According to r²SCAN+rVV10, a (101̄4) slab of PbCd(BO₃)₂ [R3̄, No. 148] has a semilocal IP of 7.46 eV and an electron affinity χ from a semilocal functional of 5.47 eV.
According to DFT (PBE), a surface of H₃C–Si–NH–Si(O)(O)–CH₃ dimers subjected to a strain of +2% has a sum of the strain and steric energies of 0.93 eV per dimer and an IP of 3.51 eV.
At the DFT (PBE) level, CsLiIr₄Si₃ [P4/mmm, No. 123] shows a volume per atom of 19.0 A^3/atom.
According to r2SCAN meta-GGA, LaAl11SiO17N2 [Cmc21] has a magnetization M of 0.00 μB/atom.
According to DFT (PBE), the (211) surface of Th3Sn [Pm-3n] has a surface formation energy of 0.87 J/m^2.
At the DFT (PBE) level, LaZrOs₄ [P6₃mc, No. 186] shows a volume per atom of 18.2 A^3/atom.
According to r2SCAN meta-GGA, LaNbO₄ (lanthanum niobate) [I4₁/a, No. 88] has a formation energy of -3.42 eV per atom.
At the r2SCAN meta-GGA level, zircon-type scandium phosphate shows a magnetization M of 0.00 μB/atom.
At the DFT (PBEsol) level, the La–AlP–GaP(110) heterostructure with 3 atomic planes of AlP shows a common logarithm of the midgap density of states (DOS) of 13.47 per eV and cm² and a work of separation W_sep of 2.18 J/m^2.
According to HSE06 hybrid DFT, LiPN2 [Pna21] has a theoretical min. direct gap of 6.75 eV.
At the r²SCAN+rVV10 level, CaAu₂ [I4/mmm, No. 139] shows a theoretical energy gap of 0.00 eV.
According to r²SCAN+rVV10, ScAu₂ [I4/mmm, No. 139] has a crystal density of 13.46 g/cm³, an E_coh per atom of 4.82 eV per atom and a DOS(EF) of 0.33 per eV per atom.